Calculated properties

Calculations on the gas-phase dissociative ionization e⁻ + Ru(allyl)Br(CO) → Ru(allyl)Br⁺ + CO + 2 e⁻ with CCSD(T)//ωB97X-D3(BJ) (remark: not checked against measurements; some of this molecule's thresholds have a large triples correction; a ground state's spin is unsure) yield a 0 K thermochemical threshold energy of 10.02 eV.
With r2SCAN, we obtain for cubic ruthenium metal in Fm-3m, cubic (under [100] uniaxial compressive stress) a small-strain Young's modulus of 340 GPa.
With dielectric-dependent range-separated hybrid r²SCAN, we obtain for S adsorbed on free-standing single-layer InSe (remark: the same atoms are lower as another defect; such values missed their lab check) an ε(0/1-) − Ev of 3.19 eV, an Ec − ε(0/1-) of -0.01 eV and a charge-state transition energy E(0/-1) on the absolute vacuum scale of -3.75 eV.
With r2SCAN, we obtain for an O atom (of a hydroxyl; neighbours Ga at 1.87 Å (which has 4 O), In at 2.24 Å (6 O), Zn at 2.49 Å (4 O); H at 0.973 Å; 0.97 Å from the defect) at interstitial H (charge +1; as a hydroxyl; nearest metals Ga at 2.3 Å, Ga at 2.6 Å, In at 2.7 Å, Zn at 3.0 Å and Ga at 3.2 Å) in amorphous mixed oxide of indium, gallium and zinc in the atomic proportions 1:4:1 (remark: not checked against measurements; a learned potential made the glass; without the cell's charged background, about 0.2 eV higher per unit of positive charge; with the core hole its sign may differ) an initial-state oxygen 1s core-electron binding energy minus its mean value in the film without defects of 1.62 eV and an O 1s binding energy shift without final-state effects, relative to the same atom in the absence of the defect of 1.82 eV.
With r²SCAN+rVV10, we obtain for the reaction O-H* + B(OiPr)3 → O-B(OiPr)2* + iPrOH (first ligand exchange) on hydroxylated α-Al2O3(0001), with 15.3 bridging OH per nm² (1.37 nm² cell) a zero-point correction to the barrier height measured from the adsorbed reactants of -0.13 eV, a zero-point energy correction to the transition-state energy relative to the separated reactants of -0.13 eV, a change in zero-point energy upon adsorption, before any reaction of 0.00 eV and a ZPE(separated products) − ZPE(separated reactants) of -0.03 eV.
Calculations on the etch step (*P)2(*PH)GaBr → the surface without it + GaBr(g) (GaBr leaving; once the site has reacted with 1 HBr) on clean (110) surface of GaP (simulation cell with a 1.25 nm² cross-section parallel to the surface) with rev-vdW-DF2//r²SCAN+rVV10 (remark: not checked against measurements; a spin crossing wasn't calculated; it's only for a move to another site; the saddle may be that of another motion) yield a largest cumulative energy rise from any state to a later one on the reaction and desorption pathway of 2.65 eV.
Calculations on the reaction Rh(CH2CHCHCH2)Cp(g) + 47/6 O3(g) → Rh(s) + 9 CO2(g) + 11/2 H2O(g) with optB88-vdW//rev-vdW-DF2 (remark: this method missed its lab check, putting depositions too far uphill) yield an electronic energy of reaction of -60.78 eV, a reaction free energy at 200 °C with each gas at 1 bar of -64.10 eV, a reaction free energy at 300 °C with each gas at 1 bar of -64.87 eV and a reaction free energy at 400 °C with each gas at 1 bar of -65.63 eV.
With r2SCAN, we obtain for substitutional Cu on a Si site at the tetragonal MoSi2(110)/bcc Ta(110) coincidence interface (solute substituted into the most open Si site, one per 1.06 nm², 3:7 surface cells matched, rotation angle 24.7°, Ta strains 1.4% and -3.1%) (remark: not checked against measurements; an idealized interface, with no sites tried inside the Ta) a segregation energy from substitutional solution in the MoSi2 bulk (negative when the solute is bound) of -0.22 eV.
With HSE06 on r²SCAN+rVV10 geometries, we obtain for AlN (wurtzite), In content 4.17% and La content 4.17% of cation sites (zero external stress, single Al44In2La2N48 SQS cell, lowest-lying free (unconstrained) switching path found, 48-f.u. cell) (remark: not checked against measurements) an energy barrier to polarisation reversal, ΔEb of 76.9 meV per formula unit.
With rev-vdW-DF2, we obtain for the band of the bend of OH bonded to two Hf (the higher in wavenumber of 2 such; one mode per cell) at the reacting site before the step O-MoF5* + H2O → O-MoF4(OH)* + HF (earlier: MoF6 binds at O-H and loses F as HF) on HfO2(-111) (monoclinic, hydroxylated, terminal OH 2.3/nm², bridging OH 2.3/nm²) (cell covering 1.3 square nanometres) (remark: not checked against measurements; other bonds also changed, which the equation doesn't show) a surface-normal component of the infrared intensity per cell of 8.9 km/mol.
With transition-state theory on r²SCAN+rVV10, we obtain for the reaction Ga-O + H2O → Ga-OH + H-O of one molecule with one Ga-O bond in amorphous InGaZnO4 (at one 1.87 Å bond picked as typical, with the attacked Ga bonded to 5 O, and the leaving O to 1 Ga, 2 Zn and 1 In at angles of 103°, 106° and 131° to the bond) (remark: not checked against measurements; a learned potential made the glass; other bonds change too; may be several orders of magnitude too high; the search is unsure in glasses with a metal; rough, as the saddle's unstable mode wasn't resolved; the attacked bond doesn't fully break; no tunnelling or back reaction) a log10 of the rate in s⁻¹, normalized per bond, at the equilibrium gas loading for 1 bar and 25 °C of -11.8.
Calculations on a Ti atom (in Cl3Ti; bonded to 3 Cl, and to O of the surface) of the adsorbed product of the step O-H* + TiCl4 → O-TiCl3* + HCl on Ge(100)-(2×1):H,OH with one of each on every dimer and all OH along the same edge of the row (0.78 nm⁻² coverage) with PBEsol ΔSCF on r²SCAN+rVV10 geometries (remark: its lab check passed, but had no case like this; its calibration, in a metal, may not carry over; the product may have lower forms; less sure, as electrons probably drifted into a level that the hole pulls down; less sure for a transition metal in a compound) yield a Ti 2p3/2 core-level binding energy (CLBE, from the surface's pre-adsorption vacuum level, aligned to one measured peak) of 461.44 eV.